Computed values

Nb4CN3 (Fmm2), neutral N vacancy (site 2 of 2), 24-atom cell, from the pure elements; PET-OMat-S (machine-learned potential); E_form: 3.95 eV